ZnRhB4C16N16 [C2/m], (100) surface by r2SCAN+rVV10 -> surface energy 0.37 J/m2